crystal; symmetry; system; theory; remark; E_form [eV per atom]; measured
K2TiCl6 (potassium hexachlorotitanate(IV)); Fm-3m, cubic; -; SevenNet-l3i5 (machine-learned potential); -; -1.83; formation enthalpy -1747 kJ/mol, or -2.012 eV/atom
Ga4Al4N7As; Pm; -; PBEsol+D3(BJ); doubtful: it includes the strain energy of another functional's geometry; -0.80; -
C2N3TaTi4; R3m, rhombohedral; -; TPSS; doubtful: it includes the strain energy of another functional's geometry; -1.40; -
Cd3CuO4; C2/m; -; PBE+D3(BJ); doubtful: it includes the strain energy of another functional's geometry; -0.84; -
LaYRu4Sb4; C2/m; -; DFT (PBE); -; -0.44; -
Hf2O6PbSr; P4/mmm, tetragonal; -; DFT (PBE); doubtful: it includes the strain energy of another functional's geometry; -3.00; -
CSSn2; P63/mmc, hexagonal; -; PET-OMAD-S (machine-learned potential); -; 0.45; -
Ga2NP; Amm2, orthorhombic; -; PBE+D3(BJ); -; 0.05; -
CGePbSn; P3m1, trigonal; -; PET-OMat-S (machine-learned potential); doubtful: it includes the strain energy of another functional's geometry; 0.74; -
CoMnSeTe; -; ultrathin sheet; DFT (PBE); doubtful; -0.23; -
Ga5AlN6; R3; -; PBEsol+D3(BJ); doubtful: it includes the strain energy of another functional's geometry; -0.74; -
SSeZr; P3m1, trigonal; -; optB88-vdW; -; -1.68; -
SeTeW; R3m, rhombohedral; -; DFT-LDA; -; -0.34; -
AlIn2N6Y3; P4mm, tetragonal; -; revPBE; doubtful: it includes the strain energy of another functional's geometry; -0.69; -
C2GePb3; P3m1, trigonal; -; TPSS; doubtful: it includes the strain energy of another functional's geometry; 1.16; -
Al2PSb; Ima2; -; SevenNet-0 (machine-learned potential); -; -0.35; -
B2NP; P-3m1, trigonal; -; r2SCAN meta-GGA; -; 1.27; -
HfO9Sn2Sr3; P4/mmm, tetragonal; -; revTPSS; doubtful: it includes the strain energy of another functional's geometry; -2.69; -
C2N3Ti5; C2/m, monoclinic; -; PET-OMat-S (machine-learned potential); -; -1.45; -
LaMg4NaP4; P2/m, monoclinic; -; PBEsol+D3(BJ); doubtful: it includes the strain energy of another functional's geometry; -0.85; -
Al2LaLuO6; I-42m, tetragonal; -; SevenNet-0 (machine-learned potential); -; -3.31; -
Hg6Se5Te; P3m1, trigonal; -; r2SCAN meta-GGA; -; -0.23; -
CaZnCl4; P2/m; -; SevenNet-0+D3(BJ) (machine-learned potential); -; -1.91; -
Cd2HfO6Zr; R3, rhombohedral; -; MACE-MPA-0 (machine-learned potential); -; -2.59; -